DFT results

Compound & Symmetry & Case & Method & Remark & Result \\
\hline
ZrSiO4 & I41/amd & W on Zr's site & DD-RSH-CAM & - & nearest-neighbour W–O distance, charge state +2 1.97 Å; off-centre displacement of the W atom at charge +2 0.00 Å; nearest-neighbour W–O distance, charge state +1 2.07 Å; off-centre displacement of the W atom at charge +1 0.00 Å; nearest-neighbour W–O distance, charge state 0 2.06 Å; off-centre displacement of the W atom at charge 0 0.19 Å \\
tetragonal perovskite barium titanium oxide & - & W interstitial & DD-RSH-CAM & the perfect host is probably unstable at 0 K; the guest may have taken a host atom's site; this charge state isn't settled & nearest-neighbour W–O distance, charge state +2 1.96 Å; nearest-neighbour W–O distance, charge state 0 2.08 Å \\
normal spinel magnesium aluminum oxide & - & W interstitial & HSE06 & - & nearest-neighbour W–O distance, charge state +4 1.95 Å; nearest-neighbour W–O distance, charge state +3 2.05 Å; nearest-neighbour W–O distance, charge state +2 2.10 Å; nearest-neighbour W–O distance, charge state +1 1.82 Å; nearest-neighbour W–O distance, charge state 0 1.82 Å; nearest-neighbour W–O distance, charge state -1 1.89 Å \\